r2SCAN ΔSCF on r2SCAN+rVV10 geometries predicts that a surface Hf atom (bonded to 6 O, and to F of the adsorbate; 0.8 Å below the adsorbate-free surface's top heavy atom) beside the adsorbed product of the step MoF6 → MoF5* + F* on clean m-HfO2(-111) (coverage 0.76 × 10¹⁴ cm⁻²) (remark: its lab check passed, but had no case like this; its calibration, in a metal, may not carry over; the product may have lower forms; less sure for a transition metal in a compound) has a Hf 4f7/2 binding energy (referenced to the vacuum level of the adsorbate-free surface, calibrated to one measured line) of 21.70 eV.
harmonic transition-state theory on optB88-vdW//rev-vdW-DF2 predicts that the reaction CH2NH2* → CH2* + NH2* on Si/Ti-terminated C54-TiSi2(131) (axes a < b < c) (remark: the same calculation in rev-vdW-DF2 missed its lab check on barriers) has a log10 of the forward rate constant in s⁻¹ at 200 °C of 5.0, a log10 of the forward rate constant in s⁻¹ at 300 °C of 6.5, a log10 of the forward rate constant in s⁻¹ at 400 °C of 7.5 and a log10 of the reverse rate constant in s⁻¹ at 300 °C, per site at unit coverages of -1.2.
HSE06 gives a Pt interstitial (Pt_i) in silicon (charge +1, spin 1/2, about C2h symmetry, nucleus: Pt with 6 Si at 2.38 to 2.43 Å, part of the defect, 2.38 Å from the atom with the most spin) (remark: probably depends on the cell's size) a N↑ − N↓ in the atom's Voronoi cell of 0.078 electrons, a spin-up minus spin-down s occupation in the atom's PAW sphere of -0.001 electrons, a site-projected net spin of p character (PAW sphere) of -0.001 electrons and an integrated d spin density inside the atomic PAW sphere of 0.087 electrons.
r2SCAN-D4//ωB97X-D3(BJ) predicts that the loss of NH2 from MoF4(NH2) to give MoF4 in the gas phase (remark: not checked against measurements) has a bond dissociation energy D_0 of 3.14 eV.